* gaseous SbO(OH)2, name: dihydroxooxoantimony: binary-encounter-Bethe (BEB) theory on Hartree-Fock orbitals with an ωB97M-V threshold (remark: not checked against measurements) electron-impact ionization rate coefficient (Maxwellian electrons, kT = 2 eV) 1.1e-16 m³/s, electron-impact ionization rate coefficient (Maxwellian electrons, kT = 3 eV) 1e-15 m³/s, electron-impact ionization rate coefficient (Maxwellian electrons, kT = 5 eV) 7.9e-15 m³/s, electron-impact ionization rate coefficient (Maxwellian electrons, kT = 10 eV) 4.7e-14 m³/s
* gaseous MoOCl(OtBu), name: (tert-butoxo)chlorooxomolybdenum: binary-encounter-Bethe (BEB) theory on Hartree-Fock orbitals with an ωB97M-V threshold (remark: not checked against measurements; Hartree-Fock's electronic state may differ from DFT's) electron-impact ionization rate coefficient (Maxwellian electrons, kT = 2 eV) 2.8e-16 m³/s, electron-impact ionization rate coefficient (Maxwellian electrons, kT = 3 eV) 2.6e-15 m³/s, electron-impact ionization rate coefficient (Maxwellian electrons, kT = 5 eV) 2e-14 m³/s, electron-impact ionization rate coefficient (Maxwellian electrons, kT = 10 eV) 1.2e-13 m³/s
* gaseous SnFBr2, name: dibromofluorotin: binary-encounter-Bethe (BEB) theory on Hartree-Fock orbitals with an ωB97M-V threshold (remark: not checked against measurements) electron-impact ionization rate coefficient (Maxwellian electrons, kT = 2 eV) 2.8e-16 m³/s, electron-impact ionization rate coefficient (Maxwellian electrons, kT = 3 eV) 2.5e-15 m³/s, electron-impact ionization rate coefficient (Maxwellian electrons, kT = 5 eV) 1.7e-14 m³/s, electron-impact ionization rate coefficient (Maxwellian electrons, kT = 10 eV) 8.6e-14 m³/s
* gaseous GeFCl3, name: trichlorofluorogermane: binary-encounter-Bethe (BEB) theory on Hartree-Fock orbitals with an ωB97M-V threshold (remark: not checked against measurements) electron-impact ionization rate coefficient (Maxwellian electrons, kT = 2 eV) 9.6e-17 m³/s, electron-impact ionization rate coefficient (Maxwellian electrons, kT = 3 eV) 1.2e-15 m³/s, electron-impact ionization rate coefficient (Maxwellian electrons, kT = 5 eV) 1.1e-14 m³/s, electron-impact ionization rate coefficient (Maxwellian electrons, kT = 10 eV) 6.9e-14 m³/s
* gaseous IrO2I2, name: diiododioxoiridium: binary-encounter-Bethe (BEB) theory on Hartree-Fock orbitals with an ωB97M-V threshold (remark: not checked against measurements; its ionization threshold is unsure; Hartree-Fock's electronic state may differ from DFT's) electron-impact ionization rate coefficient (Maxwellian electrons, kT = 2 eV) 5.4e-16 m³/s, electron-impact ionization rate coefficient (Maxwellian electrons, kT = 3 eV) 4.2e-15 m³/s, electron-impact ionization rate coefficient (Maxwellian electrons, kT = 5 eV) 2.5e-14 m³/s, electron-impact ionization rate coefficient (Maxwellian electrons, kT = 10 eV) 1.2e-13 m³/s
* gaseous MoO2Cl2(OMe2), name: dichloro(dimethyl ether)dioxomolybdenum: binary-encounter-Bethe (BEB) theory on Hartree-Fock orbitals with an ωB97M-V threshold (remark: not checked against measurements; Hartree-Fock's electronic state may differ from DFT's) electron-impact ionization rate coefficient (Maxwellian electrons, kT = 2 eV) 1.7e-16 m³/s, electron-impact ionization rate coefficient (Maxwellian electrons, kT = 3 eV) 1.9e-15 m³/s, electron-impact ionization rate coefficient (Maxwellian electrons, kT = 5 eV) 1.7e-14 m³/s, electron-impact ionization rate coefficient (Maxwellian electrons, kT = 10 eV) 1e-13 m³/s
* gaseous MoCp(NH2), name: amido(cyclopentadienyl)molybdenum: binary-encounter-Bethe (BEB) theory on Hartree-Fock orbitals with an ωB97M-V threshold (remark: not checked against measurements; Hartree-Fock's electronic state may differ from DFT's) electron-impact ionization rate coefficient (Maxwellian electrons, kT = 2 eV) 1.5e-15 m³/s, electron-impact ionization rate coefficient (Maxwellian electrons, kT = 3 eV) 7.6e-15 m³/s, electron-impact ionization rate coefficient (Maxwellian electrons, kT = 5 eV) 3.6e-14 m³/s, electron-impact ionization rate coefficient (Maxwellian electrons, kT = 10 eV) 1.5e-13 m³/s
* gaseous CF2BrI, name: bromodifluoroiodomethane: binary-encounter-Bethe (BEB) theory on Hartree-Fock orbitals with an ωB97M-V threshold (remark: not checked against measurements) electron-impact ionization rate coefficient (Maxwellian electrons, kT = 2 eV) 3.2e-16 m³/s, electron-impact ionization rate coefficient (Maxwellian electrons, kT = 3 eV) 2.6e-15 m³/s, electron-impact ionization rate coefficient (Maxwellian electrons, kT = 5 eV) 1.7e-14 m³/s, electron-impact ionization rate coefficient (Maxwellian electrons, kT = 10 eV) 8.3e-14 m³/s
* gaseous GaMe2(iPr), name: isopropyldimethylgallium: binary-encounter-Bethe (BEB) theory on Hartree-Fock orbitals with an ωB97M-V threshold (remark: not checked against measurements) electron-impact ionization rate coefficient (Maxwellian electrons, kT = 2 eV) 4.4e-16 m³/s, electron-impact ionization rate coefficient (Maxwellian electrons, kT = 3 eV) 3.4e-15 m³/s, electron-impact ionization rate coefficient (Maxwellian electrons, kT = 5 eV) 2.2e-14 m³/s, electron-impact ionization rate coefficient (Maxwellian electrons, kT = 10 eV) 1.2e-13 m³/s
* gaseous B(NH3), name: ammineboron: binary-encounter-Bethe (BEB) theory on Hartree-Fock orbitals with an ωB97M-V threshold (remark: not checked against measurements) electron-impact ionization rate coefficient (Maxwellian electrons, kT = 2 eV) 1.7e-15 m³/s, electron-impact ionization rate coefficient (Maxwellian electrons, kT = 3 eV) 6.5e-15 m³/s, electron-impact ionization rate coefficient (Maxwellian electrons, kT = 5 eV) 2.2e-14 m³/s, electron-impact ionization rate coefficient (Maxwellian electrons, kT = 10 eV) 6.9e-14 m³/s
* gaseous CH3CHF2, name: 1,1-difluoroethane: binary-encounter-Bethe (BEB) theory on Hartree-Fock orbitals with an ωB97M-V threshold (remark: not checked against measurements) electron-impact ionization rate coefficient (Maxwellian electrons, kT = 2 eV) 2.6e-17 m³/s, electron-impact ionization rate coefficient (Maxwellian electrons, kT = 3 eV) 3.7e-16 m³/s, electron-impact ionization rate coefficient (Maxwellian electrons, kT = 5 eV) 3.8e-15 m³/s, electron-impact ionization rate coefficient (Maxwellian electrons, kT = 10 eV) 2.9e-14 m³/s
* gaseous SO2Cl, name: chlorodioxosulfur: binary-encounter-Bethe (BEB) theory on Hartree-Fock orbitals with an ωB97M-V threshold (remark: not checked against measurements) electron-impact ionization rate coefficient (Maxwellian electrons, kT = 2 eV) 5.5e-17 m³/s, electron-impact ionization rate coefficient (Maxwellian electrons, kT = 3 eV) 6.6e-16 m³/s, electron-impact ionization rate coefficient (Maxwellian electrons, kT = 5 eV) 5.9e-15 m³/s, electron-impact ionization rate coefficient (Maxwellian electrons, kT = 10 eV) 4e-14 m³/s
* gaseous CHF2Cl, name: chlorodifluoromethane: binary-encounter-Bethe (BEB) theory on Hartree-Fock orbitals with an ωB97M-V threshold (remark: not checked against measurements) electron-impact ionization rate coefficient (Maxwellian electrons, kT = 2 eV) 4.5e-17 m³/s, electron-impact ionization rate coefficient (Maxwellian electrons, kT = 3 eV) 5.5e-16 m³/s, electron-impact ionization rate coefficient (Maxwellian electrons, kT = 5 eV) 4.9e-15 m³/s, electron-impact ionization rate coefficient (Maxwellian electrons, kT = 10 eV) 3.3e-14 m³/s
* gaseous In(SiCl3)Cl2, name: dichloro(trichlorosilyl)indium: binary-encounter-Bethe (BEB) theory on Hartree-Fock orbitals with an ωB97M-V threshold (remark: not checked against measurements) electron-impact ionization rate coefficient (Maxwellian electrons, kT = 2 eV) 2.9e-16 m³/s, electron-impact ionization rate coefficient (Maxwellian electrons, kT = 3 eV) 3e-15 m³/s, electron-impact ionization rate coefficient (Maxwellian electrons, kT = 5 eV) 2.3e-14 m³/s, electron-impact ionization rate coefficient (Maxwellian electrons, kT = 10 eV) 1.3e-13 m³/s
* gaseous Zn(MeCp), name: (methylcyclopentadienyl)zinc: binary-encounter-Bethe (BEB) theory on Hartree-Fock orbitals with an ωB97M-V threshold (remark: not checked against measurements) electron-impact ionization rate coefficient (Maxwellian electrons, kT = 2 eV) 1.1e-15 m³/s, electron-impact ionization rate coefficient (Maxwellian electrons, kT = 3 eV) 6e-15 m³/s, electron-impact ionization rate coefficient (Maxwellian electrons, kT = 5 eV) 2.9e-14 m³/s, electron-impact ionization rate coefficient (Maxwellian electrons, kT = 10 eV) 1.3e-13 m³/s
* gaseous MgHEt, name: ethylhydridomagnesium: binary-encounter-Bethe (BEB) theory on Hartree-Fock orbitals with an ωB97M-V threshold (remark: not checked against measurements) electron-impact ionization rate coefficient (Maxwellian electrons, kT = 2 eV) 4.8e-16 m³/s, electron-impact ionization rate coefficient (Maxwellian electrons, kT = 3 eV) 3.2e-15 m³/s, electron-impact ionization rate coefficient (Maxwellian electrons, kT = 5 eV) 1.8e-14 m³/s, electron-impact ionization rate coefficient (Maxwellian electrons, kT = 10 eV) 7.9e-14 m³/s